Relaxed structures from a DFT study of one Re atom on free-standing monolayer 1H-WSe2 with a vacancy of one W and three of its Se neighbours (cut from the upper face)

They can include metastable forms and reference structures, such as a clean host or a free molecule. Learned potentials proposed many of the starting structures, and made any amorphous part.

A slab (ReSe51W26, net moment 3 μB), relaxed in r2SCAN+rVV10:
78
Lattice="14.8463 8.5715 0 -14.8463 8.5715 0 0 0 17" pbc="T T F"
Se -1.642 4.86 6.728
Se 9.816 7.563 6.728
Se -3.285 1.896 6.795
Se 1.682 4.746 6.842
Se -3.27 13.313 6.842
Se 0.056 1.789 6.855
Se -4.949 4.722 6.919
Se 4.948 4.738 6.897
Se -9.918 7.604 6.917
Se -6.593 7.59 6.933
Se -3.305 7.633 6.898
Se 3.313 7.622 6.904
Se 6.583 7.617 6.897
Se 0.025 7.654 6.88
Se -11.56 10.434 6.854
Se -8.255 10.446 6.92
Se -4.944 10.462 6.904
Se -1.629 10.488 6.897
Se 1.672 10.497 6.92
Se 4.976 10.485 6.933
Se 8.282 10.496 6.919
Se -6.616 13.293 6.88
Se 0.03 13.365 6.854
Se 3.302 13.358 6.918
Se -1.522 16.199 6.855
Se -8.254 4.765 6.973
W -1.543 2.989 8.367
W 11.486 8.413 8.367
W -4.838 2.793 8.54
W 1.624 2.844 8.467
W -3.262 5.691 8.528
W 0.004 5.698 8.493
W 8.286 8.55 8.528
W -4.933 14.29 8.493
W -1.652 14.314 8.467
W 4.919 2.839 8.565
W -9.939 5.738 8.614
W -6.569 5.695 8.61
W 3.292 5.699 8.554
W 6.6 5.701 8.551
W -8.248 8.542 8.588
W -11.51 8.632 8.574
W -4.943 8.567 8.582
W -1.638 8.576 8.551
W 1.667 8.578 8.566
W 4.955 8.568 8.582
W -6.596 11.41 8.566
W -3.29 11.442 8.554
W 3.324 11.443 8.588
W 6.629 11.412 8.61
W 0.001 11.463 8.565
W 1.615 14.223 8.574
Re -0.887 0.512 8.758
Se -13.667 7.89 9.373
Se -2.804 1.619 10.127
Se 3.187 1.927 10.233
Se -4.861 4.689 10.223
Se -1.593 4.714 10.168
Se 1.598 4.702 10.179
Se 4.946 4.75 10.221
Se -3.273 7.592 10.215
Se 0.01 7.591 10.195
Se 3.297 7.596 10.234
Se 6.634 7.61 10.215
Se 9.967 7.594 10.168
Se 8.354 10.436 10.223
Se -8.263 10.472 10.231
Se -4.93 10.489 10.234
Se -1.641 10.483 10.221
Se 1.646 10.491 10.231
Se -6.569 13.338 10.195
Se -3.274 13.408 10.179
Se -0.076 13.419 10.233
Se -8.247 4.761 10.263
Se -6.58 7.61 10.263
Se -9.947 7.664 10.272
Se 4.966 10.464 10.263
Se 3.235 13.354 10.272

A slab (ReSe51W26, net moment 3 μB), relaxed in r2SCAN+rVV10:
78
Lattice="14.8463 8.5715 0 -14.8463 8.5715 0 0 0 17" pbc="T T F"
Se 0.059 1.819 6.727
Se -1.665 4.825 6.738
Se 9.835 7.6 6.738
Se -1.546 16.182 6.727
Se 1.665 4.769 6.816
Se -3.298 13.316 6.816
Se -3.264 1.884 6.859
Se -4.984 4.74 6.901
Se 8.202 4.736 6.857
Se 4.923 4.753 6.873
Se -10.009 7.621 6.945
Se -6.652 7.604 6.936
Se -3.335 7.622 6.895
Se 6.578 7.648 6.895
Se -0.001 7.671 6.857
Se 3.296 7.653 6.888
Se -11.603 10.404 6.864
Se -8.297 10.453 6.904
Se -4.98 10.462 6.888
Se -1.655 10.503 6.873
Se 1.645 10.53 6.904
Se 4.935 10.53 6.936
Se 8.249 10.518 6.901
Se 0.035 13.418 6.864
Se 3.242 13.429 6.945
Se -8.293 4.787 6.974
W 1.56 2.85 8.426
W -1.443 2.943 8.37
W 11.576 8.349 8.37
W -1.688 14.367 8.426
W -4.888 2.822 8.506
W 4.889 2.856 8.545
W -3.285 5.668 8.522
W -0.018 5.715 8.47
W 3.274 5.72 8.528
W 6.577 5.715 8.532
W 9.888 5.73 8.47
W -1.661 8.589 8.532
W 1.639 8.603 8.547
W 8.295 8.582 8.522
W -6.631 11.422 8.547
W -3.317 11.447 8.528
W -0.029 11.481 8.545
Re -0.663 0.382 8.585
W -6.603 5.707 8.611
W -9.971 5.756 8.63
W -11.671 8.595 8.595
W -8.315 8.568 8.59
W -4.98 8.573 8.571
W 4.932 8.598 8.571
W 6.602 11.436 8.611
W 3.268 11.488 8.59
W 1.568 14.381 8.595
Se -13.673 7.894 9.94
Se -2.368 1.367 10.137
Se 1.575 4.71 10.146
Se -3.292 13.423 10.146
Se 3.139 1.946 10.199
Se -4.882 4.689 10.215
Se -1.588 4.69 10.153
Se 4.918 4.769 10.201
Se 8.253 4.781 10.175
Se -3.297 7.59 10.193
Se -0.015 7.605 10.175
Se 3.272 7.617 10.214
Se 6.624 7.632 10.193
Se 9.99 7.602 10.153
Se -8.305 10.498 10.222
Se -4.96 10.501 10.214
Se -1.672 10.499 10.201
Se 1.602 10.515 10.222
Se 8.344 10.455 10.215
Se -0.116 13.451 10.199
Se -8.275 4.777 10.273
Se -6.627 7.631 10.254
Se -10.023 7.691 10.269
Se 4.924 10.495 10.254
Se 3.174 13.406 10.269

A slab (ReSe51W26, net moment 1 μB), relaxed in r2SCAN+rVV10:
78
Lattice="14.8463 8.5715 0 -14.8463 8.5715 0 0 0 17" pbc="T T F"
Se -1.748 4.769 6.617
Se 1.807 4.754 6.661
Se 0.021 7.628 6.727
Se 11.365 10.409 6.705
Se -5.021 4.706 6.842
Se 5.024 4.674 6.847
Se -3.308 7.589 6.807
Se 3.34 7.588 6.811
Se 6.595 7.58 6.823
Se 9.866 7.582 6.788
Se -11.461 10.282 6.791
Se 8.171 10.44 6.838
Se -4.905 10.454 6.817
Se -1.621 10.475 6.81
Se 1.663 10.475 6.816
Se 4.938 10.463 6.828
Se -6.559 13.292 6.828
Se -3.225 13.336 6.802
Se 0.066 13.416 6.807
Se -9.872 7.573 6.901
Se -6.582 7.582 6.852
Se -8.18 10.414 6.854
Se 6.577 13.314 6.881
Se 3.312 13.361 6.852
Re 0.015 3.109 7.296
Se 13.548 7.883 7.458
W 0.024 5.715 8.335
W -1.619 8.527 8.442
W 1.654 8.527 8.449
W 11.444 8.581 8.422
W -2.109 2.845 8.458
W -6.599 5.688 8.531
W -3.327 5.668 8.468
W 3.371 5.678 8.484
W 6.636 5.68 8.494
W -8.189 8.529 8.541
W 8.223 8.53 8.5
W -4.919 8.554 8.493
W 4.955 8.552 8.49
W -9.812 11.345 8.54
W -6.532 11.391 8.502
W -3.268 11.42 8.484
W 0.016 11.45 8.472
W 3.306 11.414 8.494
W 6.561 11.389 8.524
W 9.811 11.36 8.513
W -4.904 14.264 8.475
W -1.624 14.277 8.456
W 2.117 2.846 8.561
W -11.398 8.569 8.634
W 1.683 14.237 8.552
W 4.939 14.261 8.553
Se 0.003 1.728 9.251
Se -13.411 7.757 9.707
Se -1.641 4.744 10.082
Se 1.678 4.789 10.116
Se 0.013 7.545 10.098
Se -3.264 7.572 10.126
Se 3.307 7.585 10.134
Se 9.91 7.567 10.14
Se -1.613 10.438 10.119
Se 1.635 10.438 10.125
Se -3.253 13.354 10.146
Se -4.946 4.719 10.17
Se 5.008 4.731 10.168
Se -6.533 7.592 10.196
Se 6.593 7.581 10.166
Se -8.145 10.448 10.2
Se 4.917 10.437 10.18
Se 8.189 10.417 10.193
Se -4.881 10.456 10.167
Se -6.542 13.312 10.15
Se 3.267 13.29 10.213
Se 6.599 13.292 10.2
Se -0.033 13.372 10.176
Se -9.817 7.572 10.261
Se 11.455 10.304 10.277
Se -11.382 10.399 10.383

A slab (ReSe51W26, net moment 3 μB), relaxed in r2SCAN+rVV10:
78
Lattice="14.8463 8.5715 0 -14.8463 8.5715 0 0 0 17" pbc="T T F"
Se -1.781 4.776 6.617
Se 1.775 4.758 6.661
Se -0.012 7.634 6.727
Se 11.332 10.417 6.706
Se -5.054 4.713 6.842
Se 4.991 4.681 6.847
Se -3.341 7.596 6.807
Se 3.307 7.596 6.81
Se 6.563 7.588 6.823
Se 9.833 7.589 6.788
Se -11.494 10.289 6.79
Se 8.139 10.447 6.838
Se -4.938 10.461 6.817
Se -1.654 10.482 6.81
Se 1.63 10.482 6.816
Se 4.905 10.47 6.827
Se -6.592 13.299 6.828
Se -3.257 13.343 6.802
Se 0.033 13.423 6.807
Se -9.905 7.581 6.901
Se -6.615 7.59 6.852
Se -8.213 10.422 6.854
Se 6.544 13.321 6.881
Se 3.279 13.368 6.851
Re -0.019 3.117 7.297
Se 13.515 7.89 7.459
W -0.009 5.722 8.335
W -1.652 8.534 8.442
W 1.621 8.534 8.449
W 11.411 8.589 8.423
W -2.142 2.853 8.459
W -6.632 5.695 8.531
W -3.36 5.676 8.468
W 3.337 5.687 8.484
W 6.603 5.688 8.494
W -8.222 8.536 8.54
W 8.191 8.537 8.5
W -4.952 8.561 8.493
W 4.923 8.559 8.489
W -9.845 11.352 8.539
W -6.565 11.399 8.502
W -3.301 11.427 8.484
W 3.274 11.421 8.493
W 6.529 11.396 8.523
W 9.778 11.367 8.513
W -0.016 11.457 8.472
W -4.937 14.271 8.475
W -1.656 14.284 8.456
W 2.085 2.854 8.561
W -11.431 8.578 8.634
W 1.65 14.243 8.551
W 4.906 14.268 8.553
Se -0.03 1.736 9.253
Se -13.444 7.764 9.704
Se -1.674 4.752 10.082
Se 1.646 4.796 10.116
Se -3.296 7.58 10.126
Se -0.02 7.552 10.097
Se 3.274 7.593 10.134
Se 9.878 7.574 10.14
Se -1.646 10.445 10.119
Se 1.603 10.445 10.124
Se -6.575 13.319 10.15
Se -3.286 13.361 10.146
Se -4.979 4.727 10.17
Se 4.975 4.739 10.167
Se -6.566 7.599 10.196
Se 6.56 7.588 10.165
Se 4.884 10.444 10.179
Se 8.156 10.424 10.193
Se -8.178 10.455 10.2
Se -4.914 10.463 10.166
Se 3.234 13.297 10.213
Se 6.567 13.3 10.199
Se -0.065 13.378 10.176
Se -9.85 7.579 10.26
Se 11.422 10.311 10.279
Se -11.415 10.406 10.383

A slab (ReSe51W26, net moment 3 μB), relaxed in r2SCAN+rVV10:
78
Lattice="14.8463 8.5715 0 -14.8463 8.5715 0 0 0 17" pbc="T T F"
Re -1.358 0.785 6.013
Se -3.319 1.916 7.471
Se -1.66 4.788 7.529
Se 1.689 4.793 7.537
Se 9.869 7.615 7.529
Se -3.307 13.283 7.538
Se 4.946 4.75 7.618
Se -4.967 4.759 7.64
Se -9.941 7.603 7.636
Se -6.614 7.606 7.643
Se -3.312 7.621 7.617
Se 0.006 7.638 7.608
Se 3.312 7.639 7.62
Se 6.59 7.628 7.617
Se -11.542 10.405 7.595
Se -8.256 10.461 7.626
Se -4.96 10.455 7.62
Se -1.641 10.485 7.618
Se 1.659 10.491 7.625
Se 4.952 10.495 7.642
Se 8.241 10.493 7.64
Se -6.612 13.318 7.608
Se 0.063 13.365 7.594
Se 3.291 13.379 7.636
Se -8.271 4.775 7.671
Se 0.084 1.696 7.919
Se -1.429 16.224 7.921
W -1.656 2.894 9.131
W 11.511 8.56 9.132
W 1.694 2.95 9.193
W 0.013 5.689 9.229
W -1.708 14.201 9.193
W -4.92 14.287 9.23
W -4.909 2.834 9.28
W -9.94 5.739 9.324
W -6.599 5.713 9.318
W -3.28 5.706 9.272
W 3.289 5.723 9.275
W 6.593 5.719 9.273
W -11.555 8.56 9.319
W -8.265 8.564 9.3
W -4.954 8.562 9.298
W -1.657 8.573 9.273
W 1.657 8.581 9.282
W 4.954 8.58 9.297
W 8.264 8.559 9.272
W -9.914 11.412 9.28
W -6.603 11.417 9.283
W -3.312 11.432 9.275
W 3.297 11.447 9.299
W 6.599 11.43 9.318
W 0.006 11.451 9.279
W 1.655 14.299 9.318
Se -13.673 7.894 10.273
Se -3.108 1.795 10.857
Se 3.194 1.923 10.938
Se -1.601 4.689 10.889
Se 1.617 4.753 10.929
Se 4.944 4.756 10.937
Se 8.269 4.777 10.916
Se -3.287 7.602 10.948
Se -0.003 7.593 10.915
Se 6.619 7.617 10.948
Se 9.985 7.614 10.89
Se -1.647 10.483 10.937
Se -3.308 13.365 10.93
Se -0.068 13.415 10.938
Se -4.914 4.731 10.951
Se -8.261 4.769 10.981
Se -6.604 7.621 10.974
Se 3.297 7.618 10.952
Se -9.95 7.662 10.987
Se -8.264 10.483 10.953
Se -4.949 10.478 10.953
Se 1.635 10.486 10.952
Se 4.944 10.48 10.974
Se 8.292 10.461 10.951
Se 3.236 13.357 10.987

A slab (ReSe51W26, net moment 3 μB), relaxed in r2SCAN+rVV10:
78
Lattice="14.8463 8.5715 0 -14.8463 8.5715 0 0 0 17" pbc="T T F"
Se -3.34 13.321 6.526
Se 8.202 4.759 6.641
Se 9.944 7.665 6.647
Se -3.249 1.899 6.668
Se -1.631 4.743 6.723
Se 4.874 4.722 6.713
Se -4.942 4.763 6.732
Se -6.631 7.608 6.721
Se -3.283 7.631 6.711
Se 3.264 7.618 6.736
Se 6.583 7.629 6.681
Se -8.318 10.448 6.702
Se -4.964 10.461 6.667
Se -1.596 10.52 6.716
Se 4.929 10.495 6.742
Se 8.249 10.494 6.71
Se 1.608 4.661 6.779
Se -8.269 4.78 6.768
Se -10.014 7.598 6.825
Se 0.007 7.595 6.775
Se -11.738 10.285 6.828
Se 1.629 10.526 6.768
Se 3.308 13.413 6.787
Se 0.12 13.489 6.802
Se -1.336 16.35 6.839
W -1.82 14.319 8.248
W 6.572 5.709 8.328
W 8.268 8.559 8.339
W 11.617 8.558 8.297
W -6.622 11.43 8.318
W -3.306 11.471 8.307
W -4.939 14.289 8.269
W -1.75 2.877 8.409
W -6.588 5.713 8.402
W -3.281 5.729 8.383
W -0.014 5.656 8.434
W 3.26 5.706 8.397
W -8.263 8.57 8.403
W -4.953 8.576 8.358
W -1.655 8.605 8.39
W 1.646 8.597 8.421
W 4.946 8.56 8.377
W -9.951 11.386 8.391
W 6.605 11.423 8.399
W 9.925 11.401 8.374
W -0.008 11.543 8.394
W 3.298 11.454 8.432
W 1.672 2.834 8.526
W 4.954 14.28 8.491
W -11.573 8.469 8.614
W 1.849 14.348 8.584
Re -0.121 16.07 8.985
Se -0.092 1.399 9.326
Se -4.923 4.742 10.041
Se 4.95 4.752 10.02
Se 8.254 4.779 9.956
Se -6.577 7.634 10.049
Se -3.307 7.647 10.043
Se 6.624 7.598 10.009
Se 9.974 7.588 9.963
Se 8.271 10.442 10.03
Se -8.242 10.506 10.026
Se -4.954 10.511 9.982
Se -1.674 10.558 10.022
Se -3.346 13.377 9.98
Se -8.193 4.734 10.094
Se -1.688 4.719 10.095
Se 1.65 4.742 10.128
Se -0.019 7.623 10.062
Se 3.302 7.623 10.063
Se 4.963 10.445 10.06
Se 11.557 10.364 10.057
Se 1.605 10.537 10.073
Se -0.12 13.661 10.091
Se -9.814 7.625 10.162
Se -11.525 10.463 10.158
Se 3.369 13.259 10.206
Se -12.988 7.544 10.474

A slab (ReSe51W26, net moment 3 μB), relaxed in r2SCAN+rVV10:
78
Lattice="14.8463 8.5715 0 -14.8463 8.5715 0 0 0 17" pbc="T T F"
Se 4.897 4.718 6.741
Se 8.261 4.77 6.703
Se 6.616 7.628 6.731
Se 10.019 7.676 6.717
Se 13.549 7.823 6.732
Se -8.312 10.454 6.741
Se -4.933 10.488 6.731
Se -1.623 10.494 6.749
Se 8.276 10.492 6.748
Se -3.191 13.41 6.718
Se 3.024 1.746 6.84
Se -3.16 1.887 6.787
Se 1.578 4.608 6.842
Se -1.593 4.655 6.824
Se -8.29 4.79 6.79
Se -4.938 4.752 6.767
Se -10.067 7.636 6.843
Se -6.636 7.618 6.766
Se -3.286 7.597 6.764
Se 0.003 7.571 6.789
Se 3.279 7.589 6.766
Se 1.645 10.492 6.767
Se 4.935 10.499 6.764
Se 3.233 13.437 6.825
Se 0.053 13.463 6.789
W 9.951 5.746 8.348
W -4.909 2.839 8.419
W 4.87 2.812 8.409
W -6.601 5.711 8.434
W -3.289 5.684 8.438
W 3.277 5.668 8.43
W 6.598 5.702 8.373
W 11.749 8.511 8.372
W -8.299 8.576 8.43
W -4.952 8.581 8.406
W -1.644 8.577 8.423
W 1.645 8.572 8.433
W 4.954 8.565 8.405
W 8.307 8.574 8.384
W -6.609 11.436 8.373
W 6.605 11.431 8.423
W -3.268 11.48 8.385
W 0.004 11.474 8.421
W 3.277 11.455 8.438
W -1.604 14.492 8.373
Re 0.146 0.085 8.545
W -1.523 2.759 8.514
W -0.003 5.666 8.482
W 4.905 14.308 8.483
W 1.626 14.445 8.515
W 1.493 2.718 8.566
W -11.747 8.506 8.566
Se 8.283 4.783 10.016
Se 6.64 7.606 10.04
Se 10.031 7.615 10.024
Se -4.94 10.52 10.04
Se -3.237 13.453 10.025
Se -4.941 4.738 10.093
Se -1.665 4.703 10.132
Se 1.647 4.709 10.144
Se 4.957 4.736 10.053
Se -9.945 7.645 10.145
Se -6.61 7.637 10.078
Se -3.306 7.623 10.078
Se -0.004 7.623 10.104
Se 3.309 7.602 10.077
Se 11.608 10.376 10.078
Se -8.267 10.498 10.053
Se -1.654 10.512 10.07
Se 1.632 10.496 10.093
Se 4.949 10.47 10.078
Se 8.276 10.456 10.069
Se 6.599 13.328 10.104
Se -0.058 13.438 10.079
Se 3.24 13.351 10.132
Se 3.255 1.88 10.165
Se -0.07 1.776 10.296
Se 1.501 16.195 10.297

A slab (ReSe51W26, net moment 3 μB), relaxed in r2SCAN+rVV10:
78
Lattice="14.8463 8.5715 0 -14.8463 8.5715 0 0 0 17" pbc="T T F"
Se 1.936 1.119 6.746
Se 8.282 4.782 6.719
Se 6.637 7.633 6.74
Se 10.047 7.694 6.733
Se -4.918 10.504 6.741
Se -3.161 13.426 6.734
Se -3.145 1.918 6.8
Se 1.586 4.607 6.839
Se -1.592 4.694 6.835
Se 4.907 4.7 6.764
Se -8.275 4.794 6.804
Se -4.928 4.768 6.784
Se -10.065 7.644 6.84
Se -6.644 7.641 6.793
Se -3.284 7.616 6.775
Se 0.013 7.582 6.804
Se 3.294 7.57 6.793
Se 13.588 7.846 6.757
Se -8.324 10.473 6.764
Se -1.606 10.504 6.762
Se 1.664 10.493 6.786
Se 4.952 10.493 6.775
Se 8.293 10.502 6.76
Se 3.267 13.418 6.837
Se 0.086 13.461 6.802
W -4.901 2.85 8.436
W -6.595 5.719 8.448
W 6.612 5.711 8.384
W 9.971 5.758 8.358
W 11.778 8.544 8.384
W -4.944 8.603 8.417
W -1.639 8.589 8.436
W 1.654 8.574 8.449
W 4.977 8.561 8.417
W 8.327 8.582 8.396
W -6.596 11.444 8.384
W 6.618 11.43 8.435
W -3.252 11.493 8.397
W 0.017 11.476 8.438
W -1.559 14.501 8.385
W 4.944 2.855 8.483
W 3.293 5.63 8.45
W -9.921 5.743 8.5
W -3.283 5.713 8.456
W 0.012 5.682 8.5
W -8.325 8.609 8.45
Re -14.529 8.753 8.457
W 3.305 11.445 8.457
W -1.567 2.828 8.553
W 1.393 2.779 8.57
W -11.743 8.393 8.572
W 1.662 14.372 8.555
Se 8.301 4.794 10.025
Se 10.055 7.629 10.029
Se -3.214 13.466 10.029
Se 3.239 1.873 10.074
Se -8.231 4.756 10.118
Se -4.935 4.752 10.108
Se 4.988 4.753 10.104
Se -3.305 7.648 10.095
Se 0.002 7.638 10.118
Se 3.324 7.591 10.079
Se 6.664 7.612 10.053
Se -6.611 7.656 10.079
Se 11.601 10.383 10.113
Se -8.237 10.517 10.104
Se -4.924 10.538 10.054
Se -1.643 10.52 10.085
Se 1.648 10.494 10.109
Se 4.971 10.458 10.095
Se 8.289 10.462 10.084
Se -0.056 13.428 10.116
Se 1.652 4.732 10.185
Se -1.667 4.754 10.167
Se -9.922 7.638 10.187
Se 3.283 13.324 10.168
Se -0.102 1.768 10.279
Se 1.483 16.171 10.281

A slab (ReSe51W26, net moment 3 μB), relaxed in r2SCAN+rVV10:
78
Lattice="14.8463 8.5715 0 -14.8463 8.5715 0 0 0 17" pbc="T T F"
Se -0.001 1.872 6.672
Se -1.587 16.199 6.694
Se 1.585 16.199 6.694
Se -3.26 1.89 6.899
Se 3.258 1.89 6.898
Se -1.661 4.755 6.919
Se 1.659 4.755 6.918
Se -9.931 7.64 6.93
Se 9.929 7.64 6.931
Se -3.29 13.326 6.909
Se -0.001 13.329 6.861
Se 3.287 13.327 6.909
Se -4.942 4.735 7.011
Se 4.94 4.735 7.011
Se -8.234 4.753 6.991
Se 8.232 4.753 6.991
Se -6.609 7.614 7.013
Se -3.305 7.62 7.009
Se -0.001 7.646 6.978
Se 3.304 7.62 7.01
Se 6.607 7.614 7.014
Se -8.284 10.479 7.01
Se -4.963 10.474 7.01
Se -1.641 10.489 6.994
Se 1.639 10.489 6.994
Se 4.961 10.474 7.01
Se 8.283 10.479 7.011
Re -0.001 0.052 8.293
W -1.605 14.429 8.446
W 1.602 14.43 8.445
W -1.471 2.772 8.48
W 1.47 2.772 8.479
W -11.759 8.514 8.475
W 11.757 8.513 8.476
W -3.281 5.682 8.647
W -0.001 5.687 8.588
W 3.279 5.682 8.647
W -8.299 8.571 8.649
W 8.296 8.57 8.649
W -3.284 11.46 8.637
W -0.001 11.504 8.633
W 3.282 11.459 8.637
W -4.906 14.305 8.594
W 4.904 14.305 8.594
W -4.864 2.812 8.654
W 4.863 2.812 8.653
W -6.598 5.701 8.67
W 6.596 5.701 8.671
W -4.957 8.57 8.678
W -1.644 8.582 8.661
W 1.642 8.582 8.661
W 4.955 8.571 8.678
W -6.618 11.43 8.669
W 6.616 11.43 8.67
Se -2.984 1.751 10.208
Se 2.982 1.751 10.207
Se -1.577 4.627 10.23
Se 1.575 4.627 10.23
Se -10.089 7.645 10.217
Se 10.087 7.645 10.218
Se -3.187 13.463 10.214
Se 3.184 13.464 10.213
Se -0.001 13.638 10.204
Se -4.91 4.719 10.321
Se 4.908 4.719 10.321
Se -6.638 7.617 10.327
Se -3.285 7.597 10.323
Se -0.001 7.58 10.299
Se 3.283 7.597 10.323
Se 6.635 7.617 10.328
Se -8.314 10.463 10.322
Se -4.937 10.504 10.323
Se -1.633 10.53 10.309
Se 1.631 10.53 10.309
Se 4.935 10.505 10.323
Se 8.312 10.463 10.322
Se -6.552 13.359 10.305
Se 6.549 13.359 10.305

A slab (ReSe51W26, net moment 3 μB), relaxed in r2SCAN+rVV10:
78
Lattice="14.8463 8.5715 0 -14.8463 8.5715 0 0 0 17" pbc="T T F"
Se 0.074 1.774 6.705
Se -1.496 16.197 6.705
Se -3.252 1.88 6.835
Se -4.954 4.736 6.947
Se -1.644 4.708 6.856
Se 1.668 4.701 6.869
Se 4.945 4.738 6.908
Se -3.305 7.602 6.922
Se 0.009 7.622 6.897
Se 3.309 7.622 6.923
Se 6.613 7.637 6.922
Se 9.95 7.646 6.856
Se -11.605 10.377 6.923
Se -8.272 10.457 6.931
Se -4.944 10.47 6.923
Se -1.628 10.496 6.908
Se 1.657 10.511 6.931
Se 8.27 10.498 6.947
Se -6.594 13.329 6.897
Se -3.235 13.353 6.869
Se 0.06 13.437 6.923
Se -8.28 4.783 6.984
Se -10.028 7.616 6.975
Se -6.636 7.607 6.96
Se 4.943 10.519 6.96
Se 3.239 13.453 6.975
W -1.49 2.717 8.435
W 11.751 8.508 8.435
Re -0.146 0.088 8.46
W 1.525 2.757 8.487
W 0.007 5.665 8.518
W -4.9 14.309 8.518
W -1.622 14.448 8.487
W -4.867 2.813 8.59
W 4.913 2.839 8.581
W -6.596 5.702 8.626
W -3.274 5.668 8.57
W 3.292 5.683 8.562
W 6.605 5.711 8.567
W -11.746 8.51 8.628
W -8.304 8.575 8.615
W -4.95 8.565 8.594
W -1.641 8.571 8.567
W 1.649 8.577 8.578
W 4.956 8.58 8.594
W 8.303 8.577 8.57
W -6.601 11.431 8.578
W 6.612 11.437 8.626
W -3.273 11.455 8.562
W 0.001 11.473 8.581
W 3.271 11.48 8.615
W 1.606 14.492 8.628
W -9.948 5.746 8.651
Se -3.021 1.747 10.161
Se 3.164 1.887 10.212
Se -1.576 4.608 10.158
Se 1.597 4.654 10.176
Se 4.942 4.752 10.234
Se 8.293 4.791 10.211
Se -3.276 7.588 10.234
Se 0 7.57 10.211
Se 3.291 7.596 10.236
Se 6.639 7.618 10.234
Se 10.071 7.637 10.158
Se -4.931 10.499 10.236
Se -1.641 10.491 10.234
Se -3.23 13.438 10.176
Se -0.05 13.464 10.213
Se -4.895 4.718 10.258
Se -8.258 4.771 10.295
Se -6.613 7.628 10.268
Se -10.014 7.676 10.282
Se -13.546 7.823 10.269
Se -8.271 10.492 10.252
Se 1.627 10.493 10.252
Se 4.936 10.488 10.268
Se 8.315 10.456 10.258
Se 3.194 13.41 10.282
